First-principles data

clean Ru(0001), reaction Ru(PhEt)(Et-chd) → Ru(PhEt)* + Et-chd* (Ru(PhEt)(Et-chd) = (1-ethyl-1,4-cyclohexadiene)(ethylbenzene)ruthenium) at a full inhibitor layer of bis(dimethylamino)dimethylsilane (bound by SiMe2(NMe2)2 → SiC6H17N2* + ½ H2; 1.9 per nm²), less one molecule per cell,, simulation cell cross-section 1.57 nm²; rev-vdW-DF2//r2SCAN+rVV10 (remark: not checked against measurements; its electronic state is in doubt); energy of the adsorbed products relative to the separated reactants -1.33 eV
Si$_{0.5}$Ge$_{0.5}$(100)-(2×1) with H-capped dimers (one H per dimer atom) and adsorbed RuO$_{4}$, coverage 0.82 per nm², reacted: split into RuO3 (on Ge and Si) and O (on Si), 1 Ru-O bond opened; rev-vdW-DF2//r2SCAN+rVV10 (remark: not checked against measurements; one random arrangement of the alloy; other products may be lower); reactive adsorption energy relative to the gas-phase molecule (negative = exothermic) -4.09 eV
clean (100) surface of TiN, MoO2Cl2 adsorbed on a full inhibitor layer of trimethoxy(phenyl)silane (bound by SiPh(OMe)3 → SiC8H11O2* + CH3O*; 1.1 per nm²), less one molecule per cell,, A = 1.78 nm², P = 10 Pa; transition-state theory on r2SCAN+rVV10 (remark: not checked against measurements; with estimated vibrations); log10 of the equilibrium fractional coverage by the intact molecule at 400 °C, ignoring reactions 0.0
the gas-phase reaction Ru(CO)4 → Ru(CO)3 + CO; ωB97M(2)//PBE0-D3(BJ) (remark: not checked against measurements); molar reaction enthalpy at 298 K 171.1 kJ/mol
In-Ga-Zn oxide (amorphous, 3:1:1 metal atomic ratio), O atom (bonded to 3 In and 1 Zn; 2.69 Å from the defect) at an O vacancy (charge +2; the missing O was bonded to 3 In and 1 Ga; nearest metals Ga at 2.1 Å, In at 2.5 Å, In at 2.5 Å, In at 2.7 Å and In at 3.3 Å); HSE06 on r2SCAN geometries (remark: such values missed their lab check; a learned potential made the glass); ¹⁷O QCC (C_Q) -3.56 MHz
amorphous Ta$_{2}$O$_{5}$ surface with an OH density of 4.7 nm⁻², reaction MoOF4 → MoOF3* + F*, simulation cell cross-section 1.27 nm²; rev-vdW-DF2//r2SCAN+rVV10 (remark: r2SCAN+rVV10 missed its lab check on barriers; includes a surface proton's move; one patch of a glass that a learned potential made; the slab has a lower form); activation barrier relative to the adsorbed state 0.65 eV
otherwise H-covered Si(001)-2×1, band of the antisymmetric Ge-H stretch of GeH3 bonded to Ge (2 modes per cell) at the reacting site after the step GeH4(g) → GeH3* + H* (at the two atoms of one dimer (bare Ge and bare Ge)), 2.4 nm² cell; r2SCAN+rVV10 (remark: the product may have lower forms); intensity-weighted harmonic frequency ΣI_iω_i/ΣI_i 2140 cm-1; anharmonic vibrational frequency in the Morse approximation 2062 cm-1; vibrational wavenumber in the harmonic approximation with hydrogen exchanged for deuterium 1526 cm-1
Si$_{27}$C$_{18}$O$_{45}$H$_{54}$ model of organosilicate glass (SiCOH) with a methyl-to-silicon ratio of 2:3, one Kr atom, in the limiting constriction of one cell, whose centre lies 1.78 Å from the nearest atom of the undistorted network, shortest contact 2.72 Å for Kr···H; PBE0-D3(BJ) on r2SCAN+rVV10 geometries (remark: not checked against measurements; the glass is a bond-switching model; one of the path's saddles is unconfirmed, so the barrier may be too low); permeation activation energy E$_{P}$ (maximum along the most favorable pathway through the glass, measured from the free gas) 0.27 eV; diffusion energy barrier ΔE$_{diff}$ (top of the easiest pathway through the glass, with the lowest-energy site as zero) 0.52 eV
zinc blende Ga0.75Sc0.25N with Y on 12.5% of the cation sites, stress-free, one quasi-random Ga30Sc12Y6N48 cell; HSE06 on r2SCAN+rVV10 geometries (remark: this method missed its lab check); computed band gap (counting any defect levels) 3.36 eV
bare β-Si3N4(0001), reaction GaMe3 → GaMe2* + Me* (dissociative adsorption), slab area 1.50 nm² per cell; rev-vdW-DF2//r2SCAN+rVV10 (remark: not checked against measurements); reaction energy relative to the separated reactants -3.72 eV
electron-impact dissociative attachment of ZnHCl gas forming ZnCl and H⁻; CCSD(T)//ωB97X-D3(BJ) (remark: not checked against measurements); thermochemical onset at 0 K 2.71 eV
N on O's site in amorphous In-Ga-Zn oxide (In:Ga:Zn = 1:2:1), at an O site originally bonded to Ga at 1.85 Å, Ga at 1.86 Å, In at 2.22 Å; DFT-r2SCAN (remark: a learned potential made the glass; not checked against measurements, and a related check on crystals missed; one site in one model; includes a lasting rearrangement of the glass); (-/+) transition level above the valence band 0.91 eV